{"compound": "pyrochlore Lu₂Zr₂O₇", "space_group": "Fd3̄m", "method": "DFT (PBEsol)", "calculated density [g/cc]": 7.726, "nearest-neighbor distance averaged over all atoms [Å]": 2.116, "unit-cell parameter a [Å]": 10.35}
{"compound": "NiAgCu₂", "space_group": "P4mm", "method": "EAM (force field)", "remark": "doubtful: it relaxed to a cell whose proportions differ from the given one's by over 8%", "bulk modulus B [GPa]": 113}
{"compound": "In₄GaP₄As", "space_group": "Cm", "system": "Se atom occupying a P lattice site (Se_P) (site 1 of 4), 1 in 12", "method": "DFT (PBE)", "remark": "doubtful", "substitution energy [eV]": -0.1}
{"compound": "MoWIr₂O₈", "space_group": "P1̄", "method": "DFT (PBE)", "theoretical electronic band gap [eV]": 0.0}